Simulation summary

Compound  Space group  Functional  Result
rhombohedral Cs₃Pr₃NpS₈  R3̄m, no. 166  r2SCAN+rVV10  total mag. moment w/o 4f contribution 0.00 μB per formula unit
TbCo5P3  Pnma  r²SCAN  total mag. moment w/o 4f contribution 0.00 μB per formula unit
TbCoSi  Pnma  r²SCAN  total mag. moment w/o 4f contribution 0.00 μB per formula unit
tetragonal Er₂Ti₃Si₄  P4₁2₁2, no. 92  r²SCAN  total mag. moment w/o 4f contribution 1.23 μB per formula unit; magnetisation excluding the 4f contribution 0.091 T; degree of spin polarisation at the Fermi energy in per cent (4f moments omitted) -4
Ho3CrB7  Cmcm  r²SCAN  total mag. moment w/o 4f contribution 0.00 μB per formula unit
orthorhombic NdCo₅P₃  Pnma, no. 62  r²SCAN  total mag. moment w/o 4f contribution 0.00 μB per formula unit
PrFe2Ge2  I4/mmm  r²SCAN  total mag. moment w/o 4f contribution 5.39 μB per formula unit; magnetisation excluding the 4f contribution 0.71 T; degree of spin polarisation at the Fermi energy in per cent (4f moments omitted) -35
hexagonal DyCo₃Ga₂  P6/mmm, no. 191  r²SCAN  total mag. moment w/o 4f contribution 0.00 μB per formula unit